YSc2AlN4 (P2/m); DFT (PBEsol); shortest Sc–X distance (X in the first shell): 2.197 Å; longest Sc–X distance (X = first-shell neighbor): 2.311 Å
YScTi2O7 (C2); DFT (PBEsol); shortest Sc–X distance (X in the first shell): 2.073 Å; longest Sc–X distance (X = first-shell neighbor): 2.205 Å